First-principles data

At the GGA-PBEsol level, Se substituting for S (site 5 of 6) in MgZn2S3 (space group P3m1) (1 in 24) shows a substitution energy of 0.6 eV.
At the MACE-MPA-0 (machine-learned potential) level, the point defect In_Ti in a sheet of titanium disulfide (1/12 substitution) shows a substitution energy of 3.6 eV.
At the GGA-PBE level, W substituting for Zr in Hf2ZrC3 (space group P-3m1) (1 in 4) shows a substitution energy of 1.6 eV.
At the SevenNet-l3i5 (machine-learned potential) level, the point defect As_Ge (site 2 of 4) in ordered Sn0.125Si0.375Ge0.5 (space group P3m1) (1/16 substitution) shows a substitution energy of 0.0 eV.
According to GGA-PBE, the point defect Mo_V in VTaC (space group P-3m1) (1/8 substitution) (remark: doubtful: it includes the strain energy of another functional's geometry) has a substitution energy of 0.2 eV.
At the SevenNet-l3i5 (machine-learned potential) level, Cl substituting for O (site 1 of 2) in YScO3 (space group R32) (1 in 18) shows a substitution energy of 3.4 eV.
According to GGA-PBE, the point defect W_V in VHfO4 (space group Pmn2_1) (1/4 substitution) has a substitution energy of 0.6 eV.
At the r²SCAN level, S substituting for C in HfZrCN (space group R3m) (1 in 7) shows a substitution energy of 0.4 eV.